First-principles data

Formula, Case, Functional, Remark, Result
SiBr3N(CH3)2 adsorbed on Si-terminated ZrSi2(021) (c < a < b), -, rev-vdW-DF2, this method missed its lab check, "binding energy to the surface (negative if bound) -0.77 eV; formation energy referenced to gas-phase CH4, NH3, SiH4, HBr and H2 -1.72 eV"
free-standing (011) slab of monoclinic (P21/c) HfO2 with 8 cation layers, "peroxide-type oxygen adsorption on both sides, 3 O per side per 37 Å² cell", r2SCAN+rVV10, not checked against measurements, "cation interlayer relaxation Δd_1,2 vs. bulk (counted from the surface inward, top and bottom averaged) -6.2 %; cation interlayer relaxation Δd_2,3 vs. bulk (counted from the surface inward, top and bottom averaged) 0.3 %; cation interlayer relaxation Δd_3,4 vs. bulk (counted from the surface inward, top and bottom averaged) 0.1 %; cation interlayer relaxation Δd_4,5 vs. bulk (counted from the surface inward, top and bottom averaged) 0.0 %"